Computed values

Calculations on MgRhF6 [No. 149] with HSE06 yield a calculated energy gap of 2.24 eV. With r2SCAN, we obtain for Mg3Au4In [No. 123] a Fermi-level density of states g(EF) in the presence of SOC of 0.25 per eV per atom. Calculations on ZrFeAs [No. 62] with r2SCAN yield an electronic DOS at the Fermi energy of 0.34 per eV per atom. Calculations on CoSnO3 [R-3] with r²SCAN+U yield a slope of Eg versus pressure of 8.0 meV/GPa, a calculated change in band gap per unit volumetric strain of -1.37 eV, a calculated direct-gap volume deformation potential aV of -1.27 eV, a logarithmic volume derivative of the magnetic moment of 0.01 and a B of 170 GPa. Calculations on Sc3MgCu4 [R-3m] with r2SCAN yield a shortest Sc–Cu distance of 2.75 Å and a shortest Mg–Cu distance of 2.79 Å. Calculations on Sr2EuCu2RuO8 [P4/mmm] with r2SCAN yield a B/G of 2.02, a longitudinal acoustic velocity of 6.08 km/s, a transverse sound velocity of 3.32 km/s, a Debye-averaged speed of sound of 3.71 km/s, a θD of 479 K and a minimum lattice thermal conductivity κ_min of 1.3 W/mK. With r2SCAN, we obtain for TiRhIr [No. 194] a second-order elastic constant C11 of 419 GPa, a second-order elastic constant C12 of 229 GPa, a second-order elastic constant C13 of 143 GPa, a second-order elastic constant C33 of 479 GPa and a second-order elastic constant C44 of 71.8 GPa. With r²SCAN+rVV10, we obtain for In(NO3)3·5H2O [C2/c] an energy separation between the two highest valence bands of 0.00 eV. With r²SCAN+rVV10, we obtain for Ce2AgBr8 [No. 12] a volume of 29.7 Å^3/atom. With r²SCAN+rVV10, we obtain for H2ICl2 [C2/c] an Im ε_inter at ħω = 3 eV of 1.1 and an Im ε_inter at ħω = 5 eV of 0.11. Calculations on C18H28N4O8 [P-1] with r²SCAN+rVV10 yield a volume of 8.8 Å^3/atom. With r²SCAN+U, we obtain for Ca4FeO5 [No. 12] an electron effective mass of 1.00 m_0. With r²SCAN shifted to the HSE06 gap, we obtain for Na4Sn3S8 [No. 15] a refractive index nb at 589 nm of 2.35, a refractive index (589 nm, 34° from c) of 2.35 and a 589 nm refractive index along an indicatrix axis inclined at 39° to a of 2.41. With r²SCAN+rVV10, we obtain for MgIn5Se8 [F-43m] a bulk modulus B0 of 58 GPa. With r²SCAN+rVV10, we obtain for BaIn2Bi2 [No. 194] a real permittivity ε′ at 633 nm of 19 and an imaginary part of the relative permittivity at 633 nm of 16. With r2SCAN, we obtain for Fe2PS3 [No. 6] a free-carrier plasma frequency of 1.25 eV, a √⟨v_F²⟩ of 3.01 ×10⁵ m/s, a resistivity–mean free path product (ρλ) of 99.8 ×10⁻¹⁶ Ω m², a ħω_p,min of 0.74 eV, a highest plasma frequency ωp in any direction of 1.71 eV and a figure of merit ρλ along the optimal transport axis of 61.2 ×10⁻¹⁶ Ω m². With r2SCAN, we obtain for Y2Ag3AuAl4 [P-4m2] a shear modulus of elasticity of 34.2 GPa, a Young's modulus of 91.8 GPa, a ν of 0.34, a ρ_calc of 6.79 g/cm³, a B of 95.3 GPa and a Ranganathan–Ostoja-Starzewski anisotropy index of 0.47. Calculations on C16H24Br2O8 [No. 2] with r²SCAN+rVV10 yield a Br 4p orbital occupancy per atom of 5.0 and an occupied Br 4p band centre relative to the VBM of -2.90 eV. Calculations on RbCuPdF5 [No. 74] with r²SCAN+U yield a Rb-site Vzz of 5.18 ×10²¹ V/m², an electric field gradient asymmetry η at the rubidium nucleus of 0.57, an absolute value of the nuclear quadrupole coupling constant of rubidium of 16.7 MHz, a highest Rb NQR frequency of 8.80 MHz, a Cu-site Vzz of 29.8 ×10²¹ V/m² and an electric field gradient asymmetry η at the copper nucleus of 0.05. Calculations on Y2MgP [No. 166] with r²SCAN+rVV10 yield a maximum ρλ over the transport axes of 48.4 ×10⁻¹⁶ Ω m². With r2SCAN, we obtain for Nb6RuZn [No. 200] a 450 nm reflectance of 62 %, a 550 nm reflectance of 66 %, a 633 nm reflectance of 70 % and a 650 nm reflectance of 71 %. With r2SCAN, we obtain for TiCoPdAl [No. 216] an Im ε_inter at ħω = 0.5 eV of 25, an Im ε_inter at ħω = 0.75 eV of 44, an Im ε_inter at ħω = 1 eV of 33, an Im ε_inter at ħω = 1.25 eV of 27, an Im ε_inter at ħω = 1.5 eV of 22 and an Im ε_inter at ħω = 2 eV of 21. With r2SCAN, we obtain for Rb2K2Hg2O [No. 12] a Fermi-level density of states g(EF) in the presence of SOC of 0.25 per eV per atom. Calculations on Ti4Al5 [I4/mmm] with r2SCAN yield a magnetic moment per atom of 0.00 μB/atom. With r2SCAN, we obtain for Co2Ga5 [No. 194] a Co 3d orbital occupancy per atom of 8.0, a centre of gravity of the occupied Co 3d states with respect to the Fermi energy of -1.91 eV, a Ga 4s orbital occupancy per atom of 1.0, a centre of gravity of the occupied Ga 4s states with respect to the Fermi energy of -6.91 eV, a Ga 4p orbital occupancy per atom of 2.1 and a centre of gravity of the occupied Ga 4p states with respect to the Fermi energy of -4.70 eV. With r2SCAN, we obtain for Ca4Al2N [No. 141] a mean Ca Bader volume of 15.3 Å3, a mean Al Bader volume of 43.0 Å3 and a mean N Bader volume of 20.0 Å3. Calculations on Hf3Zr3CuSb2 [No. 189] with r2SCAN yield a shear modulus of elasticity of 72.9 GPa, a Young's modulus of 183 GPa, a ν of 0.26, a ρ_calc of 9.73 g/cm³, a B of 124 GPa and a Ranganathan–Ostoja-Starzewski anisotropy index of 0.22. With r²SCAN+rVV10, we obtain for La5In2Te2 [No. 64] an In 5p orbital occupancy per atom of 2.2, a centre of gravity of the occupied In 5p states with respect to the Fermi energy of -1.21 eV, a Te 5s orbital occupancy per atom of 1.6, a centre of gravity of the occupied Te 5s states with respect to the Fermi energy of -12.05 eV, a Te 5p orbital occupancy per atom of 4.4 and a centre of gravity of the occupied Te 5p states with respect to the Fermi energy of -3.84 eV. With r2SCAN, we obtain for Pb2(C2O4)Cl2 [No. 12] a Pb 6s orbital occupancy per atom of 1.9, an occupied Pb 6s band centre relative to the VBM of -5.47 eV, a Pb 6p orbital occupancy per atom of 0.9, an occupied Pb 6p band centre relative to the VBM of -3.03 eV, a C 2p orbital occupancy per atom of 1.8 and an occupied C 2p band centre relative to the VBM of -6.56 eV. Calculations on HgCrSeO6 [No. 5] with r²SCAN shifted to the HSE06 gap yield a n∞ of 2.31, an ε_inf of 5.36, a refractive index at a wavelength of 589 nm of 2.52, a Δn (long-wavelength limit) of 0.246, a birefringence at 589 nm of 0.354 and an absorption threshold for vertical transitions at α = 1 μm⁻¹ of 2.39 eV. With r2SCAN, we obtain for Sc2Mn3Si [No. 194] a mean local plus induced spin moment per Mn atom of 2.61 Bohr magnetons. With r2SCAN, we obtain for RaSiN2 [No. 64] a Ra-site Vzz of 31.6 ×10²¹ V/m², an electric field gradient asymmetry η at the radium nucleus of 0.40, a Si-site Vzz of 1.61 ×10²¹ V/m² and an electric field gradient asymmetry η at the silicon nucleus of 0.10.